{"compound": "gas-phase reaction Sc(nacnac)3 → Sc(nacnac)2 + nacnac", "system": "nacnac: N,N'-dimethyl-2,4-pentanediiminato", "method": "r2SCAN-D4//PBE0-D3(BJ)", "remark": "not checked against measurements; the functionals disagree widely", "bond dissociation enthalpy at 298 K [kJ mol⁻¹]": 367.6}
{"compound": "the gas-phase reaction SiF4(py) → SiF4 + pyridine", "system": "py: pyridine", "method": "r2SCAN-D4//PBE0-D3(BJ)", "remark": "not checked against measurements", "bond dissociation enthalpy at 298 K [kJ mol⁻¹]": 42.9}
{"compound": "the gas-phase reaction VCl3Br → VCl3 + Br", "method": "CCSD(T)//PBE0-D3(BJ)", "remark": "the program warned about an electronic state", "bond dissociation enthalpy at 298 K [kJ mol⁻¹]": 254.6}
{"compound": "the gas-phase reaction HfCl2 → HfCl + Cl", "method": "PBE0-D3(BJ)", "remark": "not checked against measurements; spin-orbit coupling is treated only roughly", "bond dissociation enthalpy at 298 K [kJ mol⁻¹]": 519.0, "entropy change of the reaction at 298 K and 1 bar [J/(mol K)]": 117}
{"compound": "gas-phase reaction PbEt4 → PbEt3 + Et", "method": "ωB97M(2)//PBE0-D3(BJ)", "bond dissociation enthalpy at 298 K [kJ mol⁻¹]": 223.9}
{"compound": "gas-phase reaction ZnEtCl → ZnCl + Et", "method": "CCSD(T)//PBE0-D3(BJ)", "remark": "the same calculation in ωB97M-V missed its lab check", "bond dissociation enthalpy at 298 K [kJ mol⁻¹]": 305.7}
{"compound": "gas-phase reaction Si(nPr)F3 → SiF3 + nPr", "method": "ωB97M(2)//PBE0-D3(BJ)", "bond dissociation enthalpy at 298 K [kJ mol⁻¹]": 414.7}
{"compound": "gas-phase reaction GeMe2(NMe2)2 → GeMe(NMe2)2 + Me", "method": "PBE0-D3(BJ)", "bond dissociation enthalpy at 298 K [kJ mol⁻¹]": 312.1, "entropy change of the reaction at 298 K and 1 bar [J/(mol K)]": 168}